LAK predicts that SrMnO3 (space group Pm-3m) has a theoretical minimum direct gap minus fundamental gap with the LAK functional of 0.00 eV.